DFT results

formula & symmetry & system & functional & remark & result & experiment \\
\hline
Na$_{3}$Fe$_{3}$PtO$_{8}$ (sodium iron platinum oxide) & R-3m & - & PET-OMat-S (machine-learned potential) & not the ground state & Hill shear modulus 53.64 GPa; VRH Young's modulus 135.4 GPa; elastic stiffness constant C$_{11}$ 220.7 GPa; elastic stiffness constant C$_{12}$ 71.01 GPa; elastic stiffness constant C$_{13}$ 42.59 GPa; elastic stiffness constant C$_{33}$ 133.8 GPa & - \\
K2TeO3 & P-3 & - & DFT (PBEsol) & - & lowest zone-centre optic mode frequency (negative when imaginary) 69.00 cm-1; average ε$_{∞}$ 2.910; directionally averaged long-wavelength refractive index 1.706 & - \\
rock-salt zirconium nitride & - & - & DFT (LDA) & - & E$_{f}$ -2.19 eV/atom & formation enthalpy = -87 kcal/mol (298 K) \\
PtAlPb intermetallic & Imma & - & PET-OMat-S (machine-learned potential) & - & volume 20.1 Å3/atom & - \\
Sc$_{3}$In$_{3}$GaN$_{7}$ (scandium indium gallium nitride) & R3m & (0001) biaxial strain, ε = +1.5% & DFT (PBEsol) & - & unit cell dimension a 3.248 Å; c-axis lattice parameter 54.22 Å; density 6.509 g/cc; average nearest-neighbor distance 2.259 Å; shortest Ga–neighbor distance in the first coordination shell 2.201 Å; maximum first-shell bond length around gallium 2.204 Å & - \\
Ni$_{3}$Sb$_{2}$PBr & C2 & uniaxially strained by +0.75% along [100] & DFT (PBEsol) & - & unit cell dimension a 11.16 Å; b 7.790 Å; c-axis lattice parameter 7.843 Å; density 7.317 g/cc; average nearest-neighbor distance 2.322 Å; shortest Br–neighbor distance in the first coordination shell 2.345 Å & - \\
ScHfMo$_{2}$Ga$_{2}$ intermetallic & Amm2 & uniaxially strained by -3% along [010] & DFT (PBEsol) & - & volume 16.9 Å3/atom & - \\
Ti$_{2}$NbCo$_{8}$Cu intermetallic & Pmm2 & under biaxial strain of +2% in the (001) plane, other dimensions fixed & DFT (PBEsol) & - & density of electronic states g(E) within roughly 0.4 eV on either side of the Fermi level 1.427 states/eV per atom; E$_{strain}$ 14.63 meV per atom; average in-plane normal stress (+ tensile, − compressive) 9.700 GPa & - \\
Rh$_{2}$Cu intermetallic & I4/mcm & (100) biaxial strain, ε = +0.5% & WC & - & density of electronic states g(E) within roughly 0.2 eV on either side of the Fermi level 1.528 states/eV per atom; spin polarization P close to the Fermi level -5.38 %; maximum site-projected spin moment 0.734 μ_B & - \\
Cr$_{3}$Co$_{3}$Ir$_{2}$ intermetallic & P-6m2 & (0001) biaxial strain, ε = -0.8% & DFT (LDA) & - & density of electronic states g(E) within roughly 0.2 eV on either side of the Fermi level 1.027 states/eV per atom; E$_{strain}$ 3.107 meV per atom; average in-plane normal stress (+ tensile, − compressive) -5.565 GPa & - \\
NaAsNCl & R3m & - & r2SCAN+D3(BJ) & - & theoretical E$_{gap}$ 1.34 eV & - \\
CaCdO$_{2}$ (calcium cadmium oxide) & Pmma & lattice fixed to that of CaPbO$_{2}$ & DFT (PBEsol) & - & average nearest-neighbor distance 2.416 Å; average Cd-site bond length (5 nearest neighbors) 2.444 Å & - \\
Zn$_{2}$Mg$_{2}$S$_{3}$Se & P3m1 & - & DFT (PBEsol) & - & elastic stiffness constant C$_{13}$ 41.48 GPa; elastic stiffness constant C$_{33}$ 109.4 GPa; elastic stiffness constant C$_{44}$ 18.88 GPa; polycrystalline Poisson's ratio ν (Hill average) 0.338; polycrystalline longitudinal sound velocity 5.273 km s⁻¹; transverse sound velocity v$_{t}$ of the polycrystalline aggregate 2.608 km s⁻¹ & - \\
NiAuSi$_{4}$ (nickel gold silicide) & P4/mmm & at 4.5 GPa & DFT (PBE) & doubtful & density of electronic states g(E) within roughly 0.2 eV on either side of the Fermi level 0.369 states/eV per atom & - \\
Fe$_{3}$Co$_{2}$Pt$_{7}$ intermetallic & P-4m2 & - & RPBE & - & density of electronic states g(E) within roughly 0.4 eV on either side of the Fermi level 0.770 states/eV per atom; spin polarization P close to the Fermi level -35.36 %; maximum site-projected spin moment 3.188 μ_B & - \\
Si2N2O & Cmc21 & - & DFT (PBEsol) & - & effective mass of electrons 0.46 m0 & - \\